Computed values

At the DFT-r2SCAN level, barium iridium germanide (BaIrGe₃) [I4mm] shows an electronic DOS in a window of about ±0.4 eV centered on the Fermi energy of 0.378 states/eV per atom.
According to PET-OMat-S (machine-learned potential), Pd substituting for Al in AlN [F-43m] (1 in 27) has a substitution energy E_sub of 7.1 eV.
At the MACE-MPA-0 (machine-learned potential) level, the (112̄0) facet of lanthanum cobalt nickel oxide (La₂CoNiO₆) [R3̄] (10.9 Å film) shows a surface energy per unit area of 0.8 J m⁻².
According to DFT (LDA), an atomically thin sheet of copper vanadium fluoride (CuV₂F₁₂) [P1̄] (1 layer) (remark: doubtful: it includes the strain energy of another functional's geometry) has a heat of formation of -2.7 eV per atom.